HSE06 gives InGeSe3 (P-31m, #162) a calculated least direct gap of 1.84 eV and a calculated band gap with spin-orbit coupling of 1.38 eV.

r²SCAN+rVV10 gives the (33-1) surface of MgZn2Se3 (Cc) a surface energy of 0.6 J/m2.

r2SCAN predicts that Hf3AlN2 (P6_3/mmc, #194) has an elongation of the equilibrium shape of 1.28, a flatness of the equilibrium shape of 1, a share of the equilibrium shape on its main form of face of 48 %, a mean surface energy of the equilibrium shape of 1.966 J/m², a formation energy of a 5 nm particle of -1.186 eV per atom and a sphericity of the equilibrium shape of 0.93.

r2SCAN predicts that Au2Lu (I4/mmm, #139) has an energy of formation of -0.9 eV/atom.

r²SCAN+rVV10 predicts that HgAg2GeTeSe3 (Cm, #8) has a shear modulus of 13 GPa and a Young's modulus of 34 GPa.

r2SCAN predicts that CdTc2Ti3 (P4/mmm, #123) has a density of 7.75 g/cm³, an energy above competing phases of -29 meV/atom, a cohesive energy of 5.03 eV/atom and a states at Fermi level of 0.68 per eV per atom.

r2SCAN gives AlZnBS4 (I-4, #82) a volume of 19 Å³/atom.

r2SCAN gives WPr2N4 (Fddd, #70) (remark: 4f levels left out) a calculated band gap of 1.6 eV.